First-principles data

molybdenum diselenide, ultrathin sheet by Stillinger-Weber (force field) → mean in-plane stiffness (2D Young's modulus) 103.2 N/m